Computed values

InAu3Sb2 (I4/mmm, #139) / DFT-r2SCAN / plasma energy: 7.29 eV / rms Fermi velocity ⟨v_F²⟩^(1/2): 11.2 ×10⁵ m/s / interconnect figure of merit ρλ: 11.1 ×10⁻¹⁶ Ω m² / lowest free-carrier plasma energy: 3.62 eV / maximum Drude plasma frequency: 8.55 eV / ρ_0λ along the best axis: 8.26 ×10⁻¹⁶ Ω m²